## MnCrNbO6 [P312]
r2SCAN+rVV10 results
heat of formation: -2.42 eV atom⁻¹